Simulation summary

Q: What does optB88-vdW//rev-vdW-DF2 give for the decomposition CH2NH2* → CH2NH* + H* over MnP-structured RhSi (011), Si termination, axes b < a < c (remark: the same calculation in rev-vdW-DF2 missed its lab check)?
A: The activation energy from the adsorbed reactant is 0.94 eV.

Q: What does CCSD(T)//ωB97X-D3(BJ) give for the gas-phase reaction Al(CH3)3 + cyclo[OSiH2OSiH2] → Al(OSiH2OSiH2CH3)(CH3)2 (second reactant: a molecular model of a siloxane ring of two Si; surface modeled: silica) (remark: not checked against measurements; the new group bends back onto the metal, which a surface may not allow)?
A: The Δ_rH(298 K) is -197.8 kJ mol⁻¹.

Q: What does DFT-r2SCAN give for Sc-doped monoclinic HfO2 (P21/c) with Sc on 6.25% of cation sites and charge-compensating vacancies on 1.56% of O sites (zero stress, one Hf30Sc2O63 special quasirandom structure (SQS)) (remark: not checked against measurements)?
A: The pseudocubic lattice parameter, shortest axis is 5.121 Å, the median of the three pseudocubic lattice parameters is 5.175 Å and the length of the longest pseudocubic cell edge is 5.292 Å.

Q: What does rev-vdW-DF2//r2SCAN+rVV10 give for the reaction Ti(acac)2* + F* + Sn(acac)2(g) → Ti(acac)3* + SnF(acac)(g) at a top Ti atom (originally bonded to 4 O and 2 F) on fluorinated anatase TiO2(101) (10.3 F nm⁻²) (simulation cell with a 1.16 nm² cross-section parallel to the surface) (remark: not checked against measurements; a state may be metastable; crowded by its periodic images)?
A: The reaction energy of the ligand uptake step is 0.53 eV.

Task: estimate the RPBE ΔSCF on r2SCAN+rVV10 geometries result for a Si atom (in Cl2Si; bonded to 2 Cl, and to 3 Ir of the surface) of reacted SiHCl3 (split into Cl2Si (on Ir), H (on Ir) and Cl (on Ir)) on Ir(111) (clean surface) (θ = 0.98 nm⁻²) (remark: its lab check passed, but had no case like this; other products may be lower).
Answer: Si 2p3/2 XPS peak position on a Fermi-referenced binding-energy scale calibrated with one measured line 100.74 eV

Task: estimate the optB88-vdW//rev-vdW-DF2 result for the transformation of surface-bound Mo(NH3)F6 into surface-bound Mo(NH2)(HF)F5 on the Mo/N-terminated (001) facet of β-phase Mo2N (remark: the same calculation in rev-vdW-DF2 missed its lab check; the program warned about an electronic state; only an estimate, as no saddle converged).
Answer: activation energy from the adsorbed reactant 1.72 eV

Q: What does B2GP-PLYP-D3(BJ)//ωB97X-D3(BJ) give for the gas-phase dissociative ionization e⁻ + HfCl3(OtBu) → HfCl2(OtBu)⁺ + Cl + 2 e⁻ (remark: not checked against measurements)?
A: The thermodynamic energy threshold E_thr at 0 K is 12.22 eV.

Task: estimate the DLPNO-CCSD(T)/CBS//B3LYP-D4 plus ωB97M-V/SMD solvation result for the aqueous cleavage of the Si-H bond of Si(OH)F2-H by OH⁻ (3 further explicit waters, etchant at 1 mol/L, associative path) (remark: this method missed its lab check; the change with temperature is unreliable).
Answer: log10 of the reaction rate per bond in 1/s from the Eyring equation at 80 °C with 1 M etchant 1.0

Task: estimate the PBE0-D3(BJ)//ωB97X-D3(BJ) result for dissociative electron ionisation of an isolated TaHCl molecule into TaH⁺, atomic chlorine and 2 outgoing electrons (remark: not checked against measurements; a ground state's spin is unsure).
Answer: thermodynamic energy threshold E_thr at 0 K 12.12 eV

Task: estimate the rev-vdW-DF2//r2SCAN+rVV10 result for the reaction O-H* + MoOCl4 → O-MoOCl3* + HCl at a full inhibitor layer of (dimethylamino)trimethylsilane (bound by SiMe3(NMe2) + H* → SiC3H9* + C2H7N; 2.8 per nm²) on amorphous SiO2 with 4.1 OH/nm² (cell footprint 1.45 nm²) (remark: not checked against measurements; one patch of a glass that a learned potential made; the slab has a lower form).
Answer: transition-state energy referenced to the reactants at infinite separation 1.92 eV, activation barrier from the adsorbed state 2.37 eV, TS energy on the inhibited surface relative to that on the uninhibited surface, each at its best site 2.20 eV, reaction energy from the separated reactants to the adsorbed products 0.78 eV and ΔE, separated reactants → separated products 1.03 eV

Task: estimate the DFT-PBEsol result for magnesium- and hafnium-codoped wurtzite AlN, with 8.33% and 8.33% of cation sites occupied, respectively ((0001) thin film under -2% biaxial strain, one quasirandom Al40Mg4Hf4N48 supercell, monodomain state) (remark: the same calculation in r2SCAN+rVV10 missed its lab check).
Answer: piezoelectric modulus d33,f of a laterally clamped film along the surface normal 4.65 pm/V

Q: What does HSE06 on r2SCAN geometries give for an O atom (bonded to 4 Zn at 1.89 to 2.10 Å) in a-GaZnO (Ga:Zn = 1:5) (defect-free, melt-quenched sample 1) (remark: such values missed their lab check; a learned potential made the glass; the sign means little, as η is near 1)?
A: The C_Q (e²qQ/h) of ¹⁷O is -2.58 MHz.

Q: What does PBEsol + transition-state theory with r2SCAN vibrations give for a vacant Zr site (VZr) in Al3Zr (Pm-3m) (remark: the same calculation in r2SCAN missed its lab check on diffusion in compounds)?
A: The log10 of the defect diffusion coefficient in cm²/s at 300 °C is -29.3.

Q: What does ωB97M-V//PBE0-D3(BJ) give for the gas-phase reaction Mo(OiPr)6 + H2O → Mo(OH)(OiPr)5 + iPrOH (remark: not checked against measurements)?
A: The ΔH_rxn at 298 K is 18.4 kJ mol⁻¹, the reaction Gibbs energy, Δ_rG, at T = 298 K and p = 1 bar is 6 kJ mol⁻¹, the reaction Gibbs energy, Δ_rG, at T = 500 K and p = 1 bar is -4 kJ mol⁻¹ and the reaction Gibbs energy, Δ_rG, at T = 700 K and p = 1 bar is -15 kJ mol⁻¹.

Q: What does rev-vdW-DF2 give for CHCHCHCHC on the Ru/Si-terminated CsCl-type RuSi(110) surface (remark: this method missed its lab check; the surface itself rearranges)?
A: The formation energy referenced to gas-phase CH4 and H2 is 5.89 eV.

Q: What does r2SCAN+rVV10//rev-vdW-DF2 give for the reaction SiClI2* → SiI2* + Cl* on Si/Ti-terminated C54-TiSi2(131) (axes a < b < c) (remark: the same calculation in rev-vdW-DF2 missed its lab check; no saddle, and the path may rise further)?
A: The E_max(proposed path) − E(adsorbed reactant) is 0.08 eV.

Task: estimate the HSE06 on r2SCAN+rVV10 geometries result for magnesium- and titanium-codoped wurtzite GaN, with 16.7% and 16.7% of cation sites occupied, respectively (fully relaxed, one Ga32Mg8Ti8N48 SQS, lowest unconstrained polarization switching pathway found for 48 f.u.).
Answer: calculated bandgap energy (at the transition state) 2.63 eV

Task: estimate the optB88-vdW//rev-vdW-DF2 result for the reaction CH2NH2* → CH2NH* + H* on Ni(111) (remark: the same calculation in rev-vdW-DF2 missed its lab check).
Answer: activation energy from the adsorbed reactant 1.26 eV

Q: What does harmonic transition-state theory on optB88-vdW//rev-vdW-DF2 give for Ta(NH2)F3* → TaF3* + NH2* on TaN(10-11) (ε phase, N-term.) (remark: the same calculation in rev-vdW-DF2 missed its lab check on barriers)?
A: The log₁₀ of the forward rate constant k_f (s⁻¹) at 200 °C is 6.1, the log₁₀ of the forward rate constant k_f (s⁻¹) at 300 °C is 7.4, the log₁₀ of the forward rate constant k_f (s⁻¹) at 400 °C is 8.3 and the log10 of the backward rate constant in site⁻¹ s⁻¹ at 300 °C and unit coverages is 4.8.

Task: estimate the DFT-r2SCAN result for an O atom (bonded to 2 In, 1 Ga and 1 Zn; 2.83 Å from the defect) at an O vacancy holding one H (charge +1; as H on metal; the missing O was bonded to 3 In; nearest metals In at 2.1 Å, In at 2.1 Å, In at 2.1 Å, Ga at 3.5 Å and In at 3.8 Å) in a-InGaZnO (In:Ga:Zn = 3:1:1) (remark: not checked against measurements; a learned potential made the glass; without the cell's charged background, about 0.2 eV higher per unit of positive charge; with the core hole its sign may differ).
Answer: initial-state ΔBE(O 1s) vs. the O mean in the defect-free film 0.35 eV and initial-state O 1s core-level shift (CLS) from the same atom's binding energy in the pristine structure -0.08 eV

Q: What does HSE06 on r2SCAN geometries give for a Ga atom (bonded to 4 O at 1.78 to 1.88 Å) in amorphous In-Ga-Zn oxide (In:Ga:Zn = 2:1:1) (defect-free, quenched sample 5) (remark: such values missed their lab check; a learned potential made the glass)?
A: The C_Q(⁷¹Ga) is -18.9 MHz.

Q: What does r2SCAN+rVV10 give for Hf0.5Zr0.5O2:Ga,Ta (3.12 and 3.12 cat%, respectively) in the monoclinic P21/c phase (zero stress, one Hf15Zr15GaTaO64 special quasirandom structure (SQS)) (remark: not checked against measurements)?
A: The pseudocubic lattice parameter, shortest axis is 5.098 Å, the median of the three pseudocubic lattice parameters is 5.185 Å and the length of the longest pseudocubic cell edge is 5.277 Å.

Task: estimate the r2SCAN + T-matrix and Boltzmann transport result for substitutional Mn on the Si site (MnSi) in 4H-SiC (4H, Si(k) site, charge state +1, 2 unpaired electrons, free-carrier scattering neglected, directionally averaged) (remark: this method missed its lab check on dopants that give free carriers; the defect's scattering is probably a little low; leaves out scattering by the defect's spin or reorientation).
Answer: threshold defect concentration (10% decrease in lattice thermal conductivity κ_lat, 300 K) 7.2e+18 cm⁻³ and threshold defect concentration (50% decrease in lattice thermal conductivity κ_lat, 300 K) 1.4e+20 cm⁻³

Task: estimate the collision-limit rate theory on PBE0-D3(BJ)//ωB97X-D3(BJ) result for the ligand redistribution NiCl2(g) + BH3(g) → NiHCl(g) + BH2Cl(g) (remark: not checked against measurements; no saddle was found, and the real rate may be far lower; the pair may be trapped as a complex).
Answer: log10 of the upper-bound bimolecular rate constant in cm³/(molecule·s) at 100 °C (high-pressure limit) -13.8, log10 of the upper-bound bimolecular rate constant in cm³/(molecule·s) at 200 °C (high-pressure limit) -12.4, log10 of the upper-bound bimolecular rate constant in cm³/(molecule·s) at 300 °C (high-pressure limit) -11.5 and log10 of the upper-bound bimolecular rate constant in cm³/(molecule·s) at 400 °C (high-pressure limit) -10.8